Simulation summary

| compound | space group | theory | formation energy [eV atom⁻¹] |
|---|---|---|---|
| B2 AuMg | - | HSE | -0.59 |
| LiTiRhGe | F-43m | MS2 | -0.74 |